Simulation summary

| formula | case | functional | remark | initial-state oxygen 1s core-electron binding energy minus its mean value in the film without defects [eV] | ΔEB(O 1s, initial state) with respect to the same site in the defect-free cell [eV] |
|---|---|---|---|---|---|
| amorphous In-Ga-Zn-O (In:Ga:Zn = 2:2:1) | O atom (bonded to 2 Ga and 2 Zn; to 2 Ga and 1 Zn without the defect; 3.54 Å from the defect) at interstitial H (charge -1; as a hydroxyl; nearest metals In at 2.5 Å, Zn at 2.5 Å, In at 2.9 Å, Zn at 3.0 Å and In at 3.2 Å) | r2SCAN | not checked against measurements; a learned potential made the glass; metals trap two of the electrons, and in HSE06 such forms are almost never as stable as charge +1; includes a lasting rearrangement of the glass; without the cell's charged background, about 0.2 eV higher per unit of positive charge; with the core hole its sign may differ | 0.43 | 0.26 |
| amorphous InGaZnO₄ (a-InGaZnO₄) | O atom (neighbours In at 2.10 Å (which has 5 O), In at 2.13 Å (5 O), In at 2.18 Å (6 O); 2.51 Å from the defect) at interstitial H (charge -1; as H on metal; nearest metals Zn at 1.7 Å, Zn at 1.7 Å, Ga at 2.2 Å, In at 2.8 Å and In at 3.0 Å) | r2SCAN | not checked against measurements; a learned potential made the glass; usually not the lowest form at this charge; without the cell's charged background, about 0.2 eV higher per unit of positive charge; with the core hole its sign may differ | -0.90 | -0.73 |
| a-In-Zn-O (cation ratio In:Zn = 1:1) | O atom (bonded to 2 In and 2 Zn; 3.48 Å from the defect) at interstitial H (charge -1; as a hydroxyl; nearest metals In at 2.7 Å, In at 2.7 Å, In at 2.9 Å, In at 3.1 Å and Zn at 3.1 Å) | r2SCAN | not checked against measurements; a learned potential made the glass; it may ionize in a larger cell; metals trap two of the electrons, and in HSE06 such forms are almost never as stable as charge +1; includes a lasting rearrangement of the glass; without the cell's charged background, about 0.2 eV higher per unit of positive charge; with the core hole its sign may differ | 0.06 | -0.17 |
| amorphous In-Ga-Zn oxide (In:Ga:Zn = 2:1:2) | O atom (bonded to 3 In; to 3 In and 1 Zn without the defect; 2.55 Å from the defect) at an O vacancy holding one H (charge -1; as H on metal; the missing O was bonded to 2 In and 2 Zn; nearest metals In at 2.2 Å, In at 2.2 Å, Zn at 2.5 Å, Zn at 2.9 Å and Zn at 3.0 Å) | r2SCAN | not checked against measurements; a learned potential made the glass; it may ionize in a larger cell; metals trap two of the electrons, and in HSE06 such forms are almost never as stable as charge +1; includes a lasting rearrangement of the glass; without the cell's charged background, about 0.2 eV higher per unit of positive charge; with the core hole its sign may differ | -0.44 | -0.53 |
| amorphous In-Ga-Zn-O (In:Ga:Zn = 2:1:1) | O atom (bonded to 2 In and 2 Zn; 3.42 Å from the defect) at interstitial H (charge -1; as a hydroxyl; nearest metals Zn at 2.5 Å, Ga at 2.8 Å, In at 2.8 Å, In at 3.0 Å and In at 3.0 Å) | r2SCAN | not checked against measurements; a learned potential made the glass; it may ionize in a larger cell; metals trap two of the electrons, and in HSE06 such forms are almost never as stable as charge +1; without the cell's charged background, about 0.2 eV higher per unit of positive charge; with the core hole its sign may differ | -0.47 | -0.58 |
| amorphous In-Ga-Zn-O (In:Ga:Zn = 3:1:2) | O atom (bonded to 2 In, 1 Ga and 1 Zn; 2.93 Å from the defect) at an O vacancy holding one H (charge +1; as H on metal; the missing O was bonded to 3 In; nearest metals In at 2.1 Å, In at 2.2 Å, In at 2.6 Å, Zn at 3.3 Å and Zn at 3.5 Å) | r2SCAN | not checked against measurements; a learned potential made the glass; without the cell's charged background, about 0.2 eV higher per unit of positive charge; with the core hole its sign may differ | -0.24 | -0.05 |
| amorphous In-Ga-Zn-O (In:Ga:Zn = 1:1:2) | O atom (bonded to 2 In and 2 Zn; 2.81 Å from the defect) at interstitial H (charge -1; as H on metal; nearest metals Zn at 1.7 Å, In at 2.0 Å, Zn at 2.5 Å, Ga at 3.1 Å and Zn at 3.1 Å) | r2SCAN | not checked against measurements; a learned potential made the glass; usually not the lowest form at this charge; without the cell's charged background, about 0.2 eV higher per unit of positive charge; with the core hole its sign may differ | 0.08 | -0.11 |
| amorphous In-Ga-Zn-O (In:Ga:Zn = 2:3:1) | O atom (bonded to 1 In and 2 Ga; 3.72 Å from the defect) at an O vacancy holding one H (charge +1; as H on metal; the missing O was bonded to 1 In and 2 Ga; nearest metals Ga at 1.8 Å, In at 2.2 Å, Ga at 2.9 Å, Ga at 3.4 Å and Ga at 3.6 Å) | r2SCAN | not checked against measurements; a learned potential made the glass; includes a lasting rearrangement of the glass; without the cell's charged background, about 0.2 eV higher per unit of positive charge; with the core hole its sign may differ | -0.54 | -0.06 |
| amorphous In-Ga-Zn-O (In:Ga:Zn = 1:3:6) | O atom (bonded to 1 In, 1 Ga and 1 Zn; 2.83 Å from the defect) at an O vacancy (charge 0; the missing O was bonded to 1 Ga and 2 Zn; nearest metals Zn at 1.6 Å, Ga at 1.6 Å, Zn at 2.2 Å, Zn at 2.6 Å and Ga at 3.3 Å) | r2SCAN | not checked against measurements; a learned potential made the glass; with the core hole its sign may differ | -0.33 | 0.10 |
| amorphous Ga₂O₃ (a-Ga₂O₃) | O atom (bonded to 3 Ga; 3.18 Å from the defect) at interstitial H (charge -1; as H on metal; nearest metals Ga at 1.5 Å, Ga at 3.0 Å, Ga at 3.1 Å, Ga at 3.1 Å and Ga at 3.2 Å) | r2SCAN | not checked against measurements; a learned potential made the glass; usually not the lowest form at this charge; without the cell's charged background, about 0.2 eV higher per unit of positive charge; with the core hole its sign may differ | -0.52 | 0.03 |
| a-In-Ga-O (cation ratio In:Ga = 1:1) | O atom (of a hydroxyl; neighbours In at 2.11 Å (which has 5 O), In at 2.12 Å (6 O); H at 0.989 Å; 0.99 Å from the defect) at interstitial H (charge -1; as a hydroxyl; nearest metals Ga at 2.6 Å, In at 2.6 Å, In at 2.6 Å, In at 2.7 Å and In at 3.2 Å) | r2SCAN | not checked against measurements; a learned potential made the glass; it may ionize in a larger cell; metals trap two of the electrons, and in HSE06 such forms are almost never as stable as charge +1; without the cell's charged background, about 0.2 eV higher per unit of positive charge; with the core hole its sign may differ | -0.08 | 0.21 |
| amorphous In-Ga-Zn-O (In:Ga:Zn = 1:2:1) | O atom (bonded to 1 In and 2 Ga; 3.86 Å from the defect) at interstitial H (charge +1; as a hydroxyl; nearest metals In at 2.7 Å, Ga at 2.9 Å, In at 2.9 Å, Ga at 3.2 Å and Ga at 3.3 Å) | r2SCAN | not checked against measurements; a learned potential made the glass; includes a lasting rearrangement of the glass; without the cell's charged background, about 0.2 eV higher per unit of positive charge; with the core hole its sign may differ | 0.31 | 0.04 |
| amorphous In-Ga-Zn-O (In:Ga:Zn = 1:3:2) | O atom (bonded to 1 In, 1 Ga and 1 Zn; 2.96 Å from the defect) at an O vacancy (charge 0; the missing O was bonded to 3 Ga; nearest metals Ga at 1.4 Å, Ga at 1.7 Å, Ga at 1.9 Å, Zn at 3.5 Å and Zn at 3.5 Å) | r2SCAN | not checked against measurements; a learned potential made the glass; with the core hole its sign may differ | -0.45 | -0.29 |
| a-Ga-Zn-O (cation ratio Ga:Zn = 5:1) | O atom (bonded to 3 Ga; 3.39 Å from the defect) at an O vacancy holding one H (charge -1; as H on metal; the missing O was bonded to 2 Ga and 1 Zn; nearest metals Ga at 1.2 Å, Ga at 1.8 Å, Zn at 2.5 Å, Ga at 3.3 Å and Ga at 3.3 Å) | r2SCAN | not checked against measurements; a learned potential made the glass; metals trap two of the electrons, and in HSE06 such forms are almost never as stable as charge +1; without the cell's charged background, about 0.2 eV higher per unit of positive charge; with the core hole its sign may differ | 0.29 | -0.04 |
| amorphous In-Ga-Zn-O (In:Ga:Zn = 5:1:6) | O atom (bonded to 2 In and 2 Zn; 2.87 Å from the defect) at an O vacancy holding two H (charge 0; as two H on metals; the missing O was bonded to 3 In; nearest metals In at 2.0 Å, In at 2.4 Å, In at 2.5 Å, In at 2.6 Å and In at 3.1 Å) | r2SCAN | not checked against measurements; a learned potential made the glass; includes a lasting rearrangement of the glass; with the core hole its sign may differ | -0.09 | -0.10 |
| a-Ga-Zn-O (cation ratio Ga:Zn = 1:2) | O atom (bonded to 1 Ga and 2 Zn; 3.87 Å from the defect) at interstitial H (charge -1; as a hydroxyl; nearest metals Zn at 2.3 Å, Zn at 2.4 Å, Ga at 2.6 Å, Ga at 2.6 Å and Ga at 2.9 Å) | r2SCAN | not checked against measurements; a learned potential made the glass; metals trap two of the electrons, and in HSE06 such forms are almost never as stable as charge +1; without the cell's charged background, about 0.2 eV higher per unit of positive charge; with the core hole its sign may differ | -0.16 | -0.07 |